Simulation summary

Au_5 on the (101) face of α-cristobalite SiO<sub>2</sub>, single silanol number 4.9 OH/nm², lowest-energy 3D or upright configuration by r2SCAN+rVV10 => d<sub>min</sub>(Au-Au) in the cluster 2.57 angstrom, minimum distance to surface O atoms 2.36 angstrom, q<sub>B</sub>(cluster) -0.05 e, cluster net spin magnetic moment from Hirshfeld analysis 0.9 Bohr magnetons, adhesion energy of the cluster to the support, without cluster relaxation energy (positive = attractive) 1.60 eV
supported Au_5 cluster on Ru(0001) with a quarter-monolayer (2×2) adlayer of hcp-site O, most stable horizontal arrangement by r2SCAN+rVV10 (remark: the slab's magnetism may be an artefact) => d<sub>min</sub>(Au-Au) in the cluster 2.74 angstrom, minimum distance to surface Ru atoms 2.71 angstrom, q<sub>B</sub>(cluster) -0.63 e, cluster net spin magnetic moment from Hirshfeld analysis 0.0 Bohr magnetons, adhesion energy of the cluster to the support, without cluster relaxation energy (positive = attractive) 8.74 eV
gold cluster containing 5 atoms, supported on rhodium(111), lowest-energy 3D or upright configuration by DFT (PBEsol) => d<sub>min</sub>(Au-Au) in the cluster 2.72 angstrom, minimum distance to surface Rh atoms 2.66 angstrom, q<sub>B</sub>(cluster) -0.47 e, cluster net spin magnetic moment from Hirshfeld analysis 0.0 Bohr magnetons, adhesion energy of the cluster to the support, without cluster relaxation energy (positive = attractive) 9.21 eV
a 3-atom Au cluster on Pt(111), lowest flat-lying form by r2SCAN+rVV10 (remark: the program warned about an electronic state) => d<sub>min</sub>(Au-Au) in the cluster 2.79 angstrom, minimum distance to surface Pt atoms 2.68 angstrom, q<sub>B</sub>(cluster) 0.02 e, cluster net spin magnetic moment from Hirshfeld analysis 0.0 Bohr magnetons, adhesion energy of the cluster to the support, without cluster relaxation energy (positive = attractive) 6.87 eV
Au_3 cluster adsorbed on bare tetragonal W<sub>2</sub>N(001) adopting the β-Mo<sub>2</sub>N structure, most stable horizontal arrangement by DFT (PBEsol) (remark: the surface is metastable, as it has a lower form; the flat form isn't level) => d<sub>min</sub>(Au-Au) in the cluster 2.59 angstrom, minimum distance to surface W atoms 2.64 angstrom, q<sub>B</sub>(cluster) -1.36 e, cluster net spin magnetic moment from Hirshfeld analysis 0.0 Bohr magnetons, adhesion energy of the cluster to the support, without cluster relaxation energy (positive = attractive) 7.89 eV
gold cluster containing 2 atoms, supported on iridium(111), most stable horizontal arrangement by r2SCAN+rVV10 => d<sub>min</sub>(Au-Au) in the cluster 2.78 angstrom, minimum distance to surface Ir atoms 2.68 angstrom, q<sub>B</sub>(cluster) -0.15 e, cluster net spin magnetic moment from Hirshfeld analysis 0.0 Bohr magnetons, adhesion energy of the cluster to the support, without cluster relaxation energy (positive = attractive) 4.97 eV
Au_3 on α-Al<sub>2</sub>O<sub>3</sub>(0001) with 15.3 μ-OH per nm² (hydroxylated surface), most stable horizontal arrangement by r2SCAN+rVV10 (remark: may include a change of the surface itself; the flat form isn't level) => d<sub>min</sub>(Au-Au) in the cluster 2.52 angstrom, minimum distance to surface O atoms 2.16 angstrom, q<sub>B</sub>(cluster) -0.12 e, cluster net spin magnetic moment from Hirshfeld analysis 0.8 Bohr magnetons, adhesion energy of the cluster to the support, without cluster relaxation energy (positive = attractive) 1.57 eV
6-atom Au cluster on the bare ZrN(100) surface, most stable horizontal arrangement by r2SCAN+rVV10 => d<sub>min</sub>(Au-Au) in the cluster 2.58 angstrom, minimum distance to surface Zr atoms 2.81 angstrom, q<sub>B</sub>(cluster) -2.74 e, cluster net spin magnetic moment from Hirshfeld analysis 0.0 Bohr magnetons, adhesion energy of the cluster to the support, without cluster relaxation energy (positive = attractive) 12.25 eV
gold cluster containing 4 atoms, supported on molybdenum(110), lowest-energy 3D or upright configuration by r2SCAN+rVV10 => d<sub>min</sub>(Au-Au) in the cluster 2.70 angstrom, minimum distance to surface Mo atoms 2.69 angstrom, q<sub>B</sub>(cluster) -1.68 e, cluster net spin magnetic moment from Hirshfeld analysis 0.0 Bohr magnetons, adhesion energy of the cluster to the support, without cluster relaxation energy (positive = attractive) 10.65 eV
5-atom Au cluster on clean beta-phase Si<sub>3</sub>N<sub>4</sub>(0001), most stable horizontal arrangement by r2SCAN+rVV10 (remark: the surface is metastable, as it has a lower form; the flat form isn't level) => d<sub>min</sub>(Au-Au) in the cluster 2.57 angstrom, minimum distance to surface N atoms 2.09 angstrom, q<sub>B</sub>(cluster) -0.83 e, cluster net spin magnetic moment from Hirshfeld analysis 0.5 Bohr magnetons, adhesion energy of the cluster to the support, without cluster relaxation energy (positive = attractive) 8.81 eV
m-HfO<sub>2</sub>(-111)-supported Au_5 cluster (bare support), most stable horizontal arrangement by r2SCAN+rVV10 => d<sub>min</sub>(Au-Au) in the cluster 2.57 angstrom, minimum distance to surface O atoms 2.14 angstrom, q<sub>B</sub>(cluster) -0.20 e, cluster net spin magnetic moment from Hirshfeld analysis 0.9 Bohr magnetons, adhesion energy of the cluster to the support, without cluster relaxation energy (positive = attractive) 3.75 eV
4-atom Au cluster on the bare AlN(10-10) surface, most stable horizontal arrangement by r2SCAN+rVV10 => d<sub>min</sub>(Au-Au) in the cluster 2.58 angstrom, minimum distance to surface N atoms 2.17 angstrom, q<sub>B</sub>(cluster) -0.91 e, cluster net spin magnetic moment from Hirshfeld analysis 0.0 Bohr magnetons, adhesion energy of the cluster to the support, without cluster relaxation energy (positive = attractive) 6.24 eV
Au3 cluster adsorbed on the bare WC(0001) surface with W termination, most stable horizontal arrangement by r2SCAN+rVV10 => d<sub>min</sub>(Au-Au) in the cluster 2.90 angstrom, minimum distance to surface W atoms 2.66 angstrom, q<sub>B</sub>(cluster) -1.56 e, cluster net spin magnetic moment from Hirshfeld analysis 0.0 Bohr magnetons, adhesion energy of the cluster to the support, without cluster relaxation energy (positive = attractive) 9.04 eV